1. GaN (P63mc), ordered alloy with B on 1 of 8 Ga sites, wurtzite structure, neutral Ga7BN8 cell of symmetry P3m1, in tension along [0001], other stresses relaxed: r2SCAN meta-GGA transverse strain (perpendicular to the load and to [2-1-10], at 8.4% tensile strain) -1.2 %, transverse strain (perpendicular to the load and to [2-1-10], at 8.8% tensile strain) -1.2 %, transverse strain (perpendicular to the load and to [2-1-10], at 10% tensile strain) -1.3 %
2. monoclinic zirconia, Y–Mg complex (Y_Zr–Mg_Zr), charge 0, spin 1/2, about C1 symmetry, nucleus: Mg with 6 O at 1.98 to 2.30 Å, part of the defect, 2.3 Å from the atom with the most spin: PBEsol on HSE06 geometries (remark: the isotropic part lacks core polarization) isotropic ²⁵Mg hyperfine coupling a 0.14 MHz, axial ²⁵Mg hyperfine coupling b (A∥ = a + 2b) -0.27 MHz
3. amorphous mixed oxide of indium, gallium and zinc in the atomic proportions 1:3:6, Ga atom (bonded to 4 O; 3.26 Å from the defect) at interstitial H (charge +1; as a hydroxyl; nearest metals Ga at 2.4 Å, Zn at 2.6 Å, Zn at 2.6 Å, Ga at 2.8 Å and Zn at 3.1 Å): r2SCAN meta-GGA (remark: such values missed their lab check; a learned potential made the glass) quadrupole coupling C_Q of ⁷¹Ga 13.2 MHz, field-gradient asymmetry η 0.73
4. hydroxylated α-Al₂O₃(0001) surface with 15.3 bridging OH groups per nm², Br atom (in AlBr; bonded to Al) of the adsorbed product of the step O-H* + O-AlBr2* → (O)2AlBr* + HBr (earlier: AlBr3 monomer binds at O-H and loses Br as HBr), adsorbed at a surface density of 0.73 × 10¹⁴ per cm²: r2SCAN ΔSCF on r2SCAN+rVV10 geometries (remark: its lab check passed, but had no case like this; the product may have lower forms) core-level Br 3d5/2 binding energy (from the vacuum level of the adsorbate-free surface, calibrated to one measured line) 73.24 eV
5. tetragonal CuAl₂ (copper dialuminide) (I4/mcm, No. 140), randomly placed Cl atoms on Al sites, 9% of Al sites, equivalent to 6.2 per 100 total lattice sites: DFT (PBEsol) (remark: the lattice partly rebuilt itself on relaxing) density of states at the Fermi level 0.31 states/(eV atom)
6. Si-H bond cleavage in SiH(SiH₃)(OH)-H (Si cluster model) by aqueous F⁻, 3 additional explicit water molecules, 1 M etchant, associative mechanism: ωB97M-V/C-PCM//B3LYP-D4 (remark: this method missed its lab check; no saddle was found, so a constrained structure stands in for it) Gibbs energy of the first transition state relative to the separated reactants (Si-F forms, 25 °C) 46.4 kJ/mol
7. the reaction Mo(NH3)Cp2* → MoCp2* + NH3* on Mo/N-terminated β-Mo2N(001): rev-vdW-DF2 (remark: the barrier may be far too high, as the path may not begin at the reactant's lowest pose) Mo-N distance in the transition state (breaking bond) 2.56 Å, magnitude of the transition state's imaginary frequency (rigid slab) 127 cm-1, net Bader charge on the adsorbate in the transition state -0.57 e, zero-point correction to the forward barrier 0.10 eV
8. 4H-SiC (P63mc), vanadium (V, which isn't a vacancy) on Si's site, 4H polytype, charge 0, spin 1/2, on the quasi-cubic site of Si, about Cs symmetry, nucleus: Si with 4 C at 1.87 to 1.90 Å, 3.13 Å from the atom with the most spin, mean of 4 alike: HSE06 hybrid DFT net spin on the atom (in its Voronoi cell) 0.007 electrons, net s spin on the atom (in its PAW sphere) 0.003 electrons, net p spin on the atom (in its PAW sphere) 0.004 electrons
9. cubic Al₃InP₄ (P4̄3m, No. 215), Ce-for-In substitution, ordered alloy: r2SCAN meta-GGA Bader charge of the Ce atom (defect charge +1) 1.73 e, Bader charge of the Ce atom (defect charge 0) 1.65 e
10. a free-standing (110) film of 8 cation layers cut from tetragonal (P42/nmc) HfO2, indexed on a 3.6 × 3.6 × 5.2 Å cell, in-plane lattice relaxed, with areas as cut, bare: one-shot HSE06 on r2SCAN+rVV10 orbitals and geometries (remark: not checked against measurements; the k-mesh can miss a band edge) electron affinity (from the bulk band edge, face with the higher vacuum level) 2.78 eV, electron affinity (from the bulk band edge, face with the lower vacuum level) 2.69 eV
11. low quartz (silica), Na–N complex (Naᵢ–N_O), most favourable atomic arrangement for each defect charge: HSE06 hybrid DFT (remark: not checked against measurements) transition level above valence band (+1/0) 2.53 eV, pressure coefficient of the transition level's height above the valence band (+1/0) 33 meV/GPa, pressure coefficient of the transition level's depth below the conduction band (+1/0) 73 meV/GPa
12. N₂O* → N₂* + O* step on the (0001) facet of Ru precovered with 1.3 COD per nm², 1.59 nm² cell, cod: 1,5-cyclooctadiene: rev-vdW-DF2 (remark: this method missed its lab check on clean surfaces' barriers; the clean surface's value is doubtful; the clean surface's cell may differ in width) energy of the transition state less that on the clean surface, both relative to the gas -0.11 eV